interstitial O near the interfaces of Hf0.5Zr0.5O2 over SiO2 on Si(001), 0.6 Å into the Si from interface 1, the upper (001) face of Si against SiO2, bonded to 2 Si at charge 0, bonded to 2 Si at charge -2; HSE06 (remark: one site in one model; its rebonding leaves an atom further out short of a bond; the defect moves or rebonds away from this site; not converged with the cell's size; its depth differs with its charge; this method missed its lab check); effective correlation energy U for defect charge q = -1 -0.91 eV
α-cristobalite SiO2(101) with 4.9 NH2 per nm², surface N atom (bonded to 2 H and Si, and to Zr of the adsorbate; 0.4 Å below the adsorbate-free surface's top heavy atom) beside the adsorbed product of the step N-H* + Zr(NMe2)4 → N-Zr(NMe2)3* + HNMe2, coverage 0.61 per nm²; HSE06 ΔSCF on r²SCAN+rVV10 geometries (remark: its lab check passed, but had no case like this; one of several forms of this termination; the surface is metastable, as it has a lower form; the product may have lower forms); E_B(N 1s) (adsorbate-free surface E_vac = 0, calibrated to one experimental line) 403.43 eV
bilayer of BiTeBr (Te-Bi-Br from the bottom) on BiTeBr (Br-Bi-Te from the bottom) in AcB CaB stacking, stacking notation starts at the bottom, capitals mark anions; LDA (remark: not checked against measurements); valence band maximum with respect to the top-surface vacuum level -6.113 eV; CBM vs. vacuum (top surface) -5.042 eV
metal–ligand bond scission on Ir(111) (Ir(cyclo[C(CH2)CHCHCHCH])(cod)* → Ir(cod)* + cyclo[C(CH2)CHCHCHCH]*), cod: 1,5-cyclooctadiene; harmonic transition-state theory on r²SCAN+rVV10//rev-vdW-DF2 (remark: the same calculation in rev-vdW-DF2 missed its lab check on barriers; an adsorbate's ring lies on the surface, and has nearly left its metal); log10 of the forward rate constant in s⁻¹ at 200 °C 8.5; log10 of the forward rate constant in s⁻¹ at 300 °C 9.4; log10 of the forward rate constant in s⁻¹ at 400 °C 10.0
Cl loss from adsorbed ScCl3 to give ScCl2* and Cl* on the Al/Sc termination of Al3Sc(111) after preadsorption of 8.6 CH3/nm², supercell area of 1.16 nm²; RPBE//rev-vdW-DF2 (remark: any barrier to entering the layer is left out; only an estimate, as no saddle converged); saddle-point energy with respect to the gaseous reactant 1.67 eV
Ru substituting for Si at the coincidence interface of C54 TiSi2(001) with Ru(0001), 0.79 nm² of interface per impurity atom, 1:3 surface cell coincidence, in-plane misorientation 29.9°, Ru slab strained by 2% and 1.4%, a axis shortest and c axis longest; r2SCAN (remark: not checked against measurements; an idealized interface, with no sites tried inside the Ru; the conductor would break within itself first); energy to segregate from a substitutional site in bulk TiSi2 to the Ru fracture surface (negative if bound) 0.58 eV
corundum (Al2O3), Mo_i, charge +1, spin 1/2, about Ci symmetry, nucleus: O with 4 Al at 1.87 to 2.17 Å and 1 Mo at 2.12 Å, 2.12 Å from the atom with the most spin, mean of 2 alike; DD-PBE0 on HSE06 geometries; isotropic ¹⁷O hyperfine constant A_iso -1.33 MHz; anisotropic ¹⁷O hyperfine coupling constant b (A∥ = a + 2b) -5.41 MHz; ¹⁷O NQCC -1.18 MHz; net unpaired spin inside the atomic Voronoi polyhedron 0.042 electrons
otherwise H-covered diamond(001)-2×1, reaction NH2* → NH* + H* (decomposition of an adsorbed fragment; the group's H moves to a surface C atom that is bonded to its site) at the two atoms of one dimer (C-NH2 and bare C), 1.01 nm² cell; transition-state theory on r²SCAN+rVV10 (remark: this method missed its lab check on barriers); log10 k (s⁻¹) for barrier crossing from the initial state of the path, 700 °C 5.7; log10 k (s⁻¹) for barrier crossing from the initial state of the path, 900 °C 6.9; log10 k (s⁻¹) for barrier crossing from the initial state of the path, 1100 °C 7.8